DFT results

Pca2₁ Hf0.5Zr0.5O2 with 6.25% Ca on cation sites, compensated by vacancies on 3.12% of O sites (epitaxially strained to the (001) plane of the polar phase at +2% biaxial strain, in its own lowest-energy orientation, single Hf15Zr15Ca2O62 SQS) was studied in HSE06 on r2SCAN+rVV10 geometries (remark: not checked against measurements), where its offset of the highest occupied level from that of the polar Pca2_1 film, aligned at the anions equals -0.02 eV and its CBM relative to the polar Pca21 film's CBM, anion-aligned equals 0.05 eV.
Within HSE06 on r2SCAN+rVV10 geometries, Sc:ZrO2 in the antipolar Pbca phase, 12.5 cation% Sc, with compensating V_O on 3.12% of O sites (epitaxially strained to the (001) plane of the polar phase at -2% biaxial strain, in its own lowest-energy orientation, single Zr28Sc4O62 SQS) (remark: not checked against measurements; the polar phase is strongly distorted) is found to have an offset of the highest occupied level from that of the polar Pca2_1 film, aligned at the anions of -0.21 eV and a CBM relative to the polar Pca21 film's CBM, anion-aligned of -0.23 eV.
t-HfO2:Ca (P42/nmc) with 6.25% Ca on the cation sublattice and 3.12% charge-compensating V_O on the O sublattice (epitaxially strained to the (111) plane of the polar phase at +2% biaxial strain, in its own lowest-energy orientation, single Hf30Ca2O62 SQS) was studied in HSE06 on r2SCAN+rVV10 geometries (remark: not checked against measurements; the tetragonal cell is distorted, and is tetragonal only on average), where its offset of the highest occupied level from that of the polar Pca2_1 film, aligned at the anions equals 0.04 eV and its CBM relative to the polar Pca21 film's CBM, anion-aligned equals 0.68 eV.
Pca2₁ Hf0.5Zr0.5O2 with 6.25% Mg on cation sites, compensated by vacancies on 3.12% of O sites (epitaxially strained to the (111) plane of the polar phase at 0% biaxial strain, in its own lowest-energy orientation, single Hf15Zr15Mg2O62 SQS) was studied in HSE06 on r2SCAN+rVV10 geometries (remark: not checked against measurements), where its offset of the highest occupied level from that of the polar Pca2_1 film, aligned at the anions equals 0.00 eV and its CBM relative to the polar Pca21 film's CBM, anion-aligned equals 0.00 eV.
Within HSE06 on r2SCAN+rVV10 geometries, antipolar orthorhombic (Pbca) Hf0.5Zr0.5O2 with Gd on 12.5% of the cation sites and compensating vacancies on 3.12% of the O sites (clamped to the polar phase's (111) plane at +2% biaxial strain, in its own lowest orientation, one quasi-random Hf14Zr14Gd4O62 cell) (remark: not checked against measurements; the polar phase is strongly distorted; 4f levels left out) is found to have an offset of the highest occupied level from that of the polar Pca2_1 film, aligned at the anions of -0.08 eV and a CBM relative to the polar Pca21 film's CBM, anion-aligned of 0.02 eV.